DFT results

Sc2NiAl (P4/mmm, no. 123) was studied in hybrid DFT (HSE06), where its ΔEf equals -0.52 eV/atom. Measurements on InCuSe2 (I-42d) find a formation enthalpy of -200 kJ/mol. Within optPBE-vdW, InCuSe2 (R-3m, no. 166) is found to have a ΔEf of -0.28 eV/atom. Within r2SCAN+D3(BJ), Sb3P (P-1, no. 2) is found to have a ΔEf of 0.09 eV/atom. TaVGa (Imma, no. 74) was studied in hybrid DFT (HSE06), where its ΔEf equals -0.32 eV/atom. Within DFT (r2SCAN), Zn3STeSe (Cc, no. 9) is found to have a ΔEf of -0.77 eV/atom. Within SevenNet-l3i5 (machine-learned potential), ZrRuRhGa (F-43m) is found to have a ΔEf of -0.73 eV/atom. Within SevenNet-0+D3(BJ) (machine-learned potential), KScS2 (R-3m, no. 166) is found to have a ΔEf of -1.93 eV/atom. BaCu2GaS4 (I-42m, no. 121) was studied in DFT (PBEsol), where its ΔEf equals -0.86 eV/atom.